Formula, Space group, System, Method, Remark, Result
diamond (C), -, "Cl_C defect, charge +2, spin 1/2, about C3v symmetry, nucleus: C with 3 C at 1.48 Å and 1 Cl at 2.05 Å, with the most spin", DD-PBE0 on HSE06 geometries, -, A_iso(¹³C) 120 MHz; axial component b of the carbon-13 hyperfine tensor (A∥ = a + 2b) 70.3 MHz; spin-up minus spin-down electron count in the atom's Voronoi cell 0.563 electrons
3C-SiC, -, "V_Si-O_C pair, 3C polytype, charge 0, spin 1, about C3v symmetry, nucleus: C with 4 Si at 1.88 to 1.91 Å, 2.98 Å from the atom with the most spin, mean of 6 alike", HSE06, -, A_iso(¹³C) 6.55 MHz; axial component b of the carbon-13 hyperfine tensor (A∥ = a + 2b) 1.71 MHz; spin-up minus spin-down electron count in the atom's Voronoi cell 0.030 electrons; PAW-sphere s spin population of the atom 0.002 electrons; integrated p spin density inside the atomic PAW sphere 0.017 electrons
diamond cubic Si, Fd-3m, "C on Si's site next to interstitial C, charge 0, spin 1, about D2d symmetry, nucleus: C with 1 C at 1.42 Å and 2 Si at 1.90 Å, part of the defect and with the most spin, mean of 2 alike", r2SCAN on HSE06 geometries, in a test radical the isotropic part was over 25% off the all-electron value, A_iso(¹³C) 51.2 MHz; axial component b of the carbon-13 hyperfine tensor (A∥ = a + 2b) 27.5 MHz
2H-AlN, -, "C_i defect, charge 0, spin 1, about Cs symmetry, nucleus: C with 1 N at 1.31 Å and 3 Al at 1.91 to 2.27 Å, part of the defect and with the most spin", PBEsol on HSE06 geometries, the ground state is unsure, A_iso(¹³C) 7.82 MHz; axial component b of the carbon-13 hyperfine tensor (A∥ = a + 2b) -18.7 MHz; spin-up minus spin-down electron count in the atom's Voronoi cell 0.755 electrons
Si2N2O, No. 36, "C_N defect, charge 0, spin 1/2, about C1 symmetry, nucleus: C with 3 Si at 1.80 to 1.81 Å, part of the defect and with the most spin", DD-PBE0 on HSE06 geometries, -, A_iso(¹³C) 60.1 MHz; axial component b of the carbon-13 hyperfine tensor (A∥ = a + 2b) 67.4 MHz; spin-up minus spin-down electron count in the atom's Voronoi cell 0.806 electrons